Hf4Ni3Ir (Pm); DFT (r2SCAN); volume per atom: 17 A^3/atom
Sr2NiSi2 (C2/m); DFT (r2SCAN); volume-normalized absorption cross section of a small nanosphere in water (400–700 nm): 21 μm²/μm³; volume-normalized absorption cross section of a small nanosphere in water (700–1350 nm): 9.4 μm²/μm³
HfTaFe4 (F-43m); DFT (r2SCAN); local magnetic moment on Hf: -0.43 Bohr magnetons; local magnetic moment on Ta: -0.68 Bohr magnetons; local magnetic moment on Fe: 2.39 Bohr magnetons
Sc3As2 (P4/m); DFT (r2SCAN); magnetization: 0.11 T; DOS spin polarization at E_F: -9 %
TlGdSe2 (R-3m); r2SCAN+rVV10; hole effective mass in the ab plane: 0.49 m_0; hole effective mass along c: 0.19 m_0
Ca2MnO3 (I4/mmm); r2SCAN + SOC; magnetic anisotropy energy density: 0.11 MJ/m³; anisotropy energy E_ani: 0.054 meV per magnetic atom
La2ScIr4Ga3 (P-4m2); DFT (r2SCAN); La 5d partial density of states at the Fermi level per eV per La atom: 0.61; La 4f partial density of states at the Fermi level per eV per La atom: 0.073; Sc 3d partial density of states at the Fermi level per eV per Sc atom: 0.73; Ir 5d partial density of states at the Fermi level per eV per Ir atom: 0.34; Ga 4s partial density of states at the Fermi level per eV per Ga atom: 0.059; Ga 4p partial density of states at the Fermi level per eV per Ga atom: 0.37
CsAuPSe2S (C2/m); r2SCAN+rVV10; principal EFG component V_zz at the Cs site: 4.05 ×10²¹ V/m²; asymmetry parameter of the electric field gradient at Cs: 0.04; Cs quadrupolar coupling constant C_Q (absolute value): 0.336 MHz; highest Cs NQR frequency: 0.072 MHz; principal EFG component V_zz at the P site: -2.15 ×10²¹ V/m²; asymmetry parameter of the electric field gradient at P: 0.31
U2ScB6C3 (P6/mmm); DFT (r2SCAN); Re ε_r at 633 nm wavelength: 2.6; ε″(633 nm): 16
VPt12In3 (P4/mmm); DFT (r2SCAN); theoretical fundamental gap including spin–orbit effects: 0.00 eV
Hf4AlAs (I422); DFT (r2SCAN); Al quadrupolar coupling constant C_Q (absolute value): 16.4 MHz; highest Al NQR frequency: 4.93 MHz; principal EFG component V_zz at the As site: 5.25 ×10²¹ V/m²; asymmetry parameter of the electric field gradient at As: 0.00; As quadrupolar coupling constant C_Q (absolute value): 39.4 MHz; highest As NQR frequency: 19.7 MHz
Rb3KSb2O5 (Cm); DFT (r2SCAN); theoretical smallest direct gap including spin–orbit coupling (SOC): 3.33 eV
PdCu2Al4 (I4/mmm); DFT (r2SCAN); mean atoms-in-molecules (AIM) basin volume for Pd: 26.9 Å^3; mean atoms-in-molecules (AIM) basin volume for Cu: 20.1 Å^3; mean atoms-in-molecules (AIM) basin volume for Al: 9.0 Å^3
Co4AlSe8 (F-43m); DFT (r2SCAN); volume-normalized absorption cross section of a small nanosphere in water (400–700 nm): 16 μm²/μm³; volume-normalized absorption cross section of a small nanosphere in water (700–1350 nm): 4.7 μm²/μm³
MnCoIrAl (F-43m); DFT (r2SCAN); elastic stiffness C11: 263 GPa; elastic stiffness C12: 148 GPa; elastic stiffness C44: 147 GPa
CuPdPtS4 (Imma); DFT (r2SCAN); d_NN(Cu–S): 2.27 angstrom; d_NN(Pd–S): 2.38 angstrom; d_NN(Pt–S): 2.38 angstrom
Au3Bi (P63/mmc); DFT (r2SCAN); theoretical fundamental gap including spin–orbit effects: 0.00 eV
TlAcSe2 (R-3m); r2SCAN+rVV10; enthalpy of formation: -1.6 eV/atom
NaYP2S6 (P-1); DFT (r2SCAN); electron effective mass at 40° from c*: 0.74 m_0; effective mass of electrons at an angle of 7° to the normal of the (100) plane: 1.5 m_0; conduction-band effective mass at 41° to the b direction: 2.0 m_0
Na3Li3V2F12 (R-3c); r2SCAN+U; compression modulus: 48 GPa
BaTaF7 (P21/m); DFT (r2SCAN); hole effective mass along [010]: 6.9 m_0; hole eff. mass (18° from [10−1]): 9.4 m_0; [101] hole mass: 14 m_0
La3Pd2Pt (Cmmm); DFT (r2SCAN); N(E_F): 0.76 per eV per atom
RbLiHgSe2 (I-4m2); r2SCAN+rVV10; hull distance: 0.0 meV per atom; crystal binding energy relative to isolated atoms: 2.74 eV/atom; density: 5.68 g/cm^3; formation energy per atom including spin-orbit coupling: -1.034 eV/atom
CsPaTeO6 (Imma); r2SCAN shifted to the HSE06 gap; long-wavelength limit of the optical refractive index n_∞: 1.85; optical permittivity ε_opt: 3.42; n(589 nm): 1.88; long-wavelength refractive-index anisotropy: 0.032; birefringence value (Δn) at λ = 589 nm: 0.033; Abbe coefficient: 35
SrLa2Ru (R-3m); DFT (r2SCAN); La quadrupolar coupling constant C_Q (absolute value): 18.3 MHz; highest La NQR frequency: 3.92 MHz; principal EFG component V_zz at the Ru site: -2.58 ×10²¹ V/m²; asymmetry parameter of the electric field gradient at Ru: 0.00; Ru quadrupolar coupling constant C_Q (absolute value): 28.7 MHz; highest Ru NQR frequency: 8.61 MHz
CrAsSe (Pca21); DFT (r2SCAN); net magnetization: 1.0 Bohr magnetons per atom
Li3Sc2PuS6 (C2/m); hybrid DFT (HSE06); theoretical VBM–CBM gap: 2.2 eV
Pd2SeBr2 (I41/amd); hybrid DFT (HSE06); theoretical VBM–CBM gap: 1.5 eV
PaI5Br (Imm2); r2SCAN+rVV10; magnetization: 0.005 T; DOS spin polarization at E_F: 43 %
CaGaAs (Cmcm); DFT (r2SCAN) (remark: metallic, and in good metals electrons carry most of the heat); bulk-to-shear modulus ratio: 1.28; longitudinal wave speed c_L: 5.18 km/s; transverse sound velocity: 3.20 km/s; average elastic wave velocity v_m: 3.53 km/s; θ_D: 367 K; κ_L,min: 0.79 W/m-K
MgZrNiRh (F-43m); DFT (r2SCAN) (remark: metallic, and in good metals electrons carry most of the heat); bulk-to-shear modulus ratio: 5.17; longitudinal wave speed c_L: 4.97 km/s; transverse sound velocity: 1.95 km/s; average elastic wave velocity v_m: 2.21 km/s; θ_D: 263 K; κ_L,min: 0.79 W/m-K
Zr6RuPd (I4/mmm); DFT (r2SCAN); d_NN(Zr–Pd): 2.85 angstrom; d_NN(Zr–Ru): 2.85 angstrom; shortest Zr–Zr bond length: 3.13 angstrom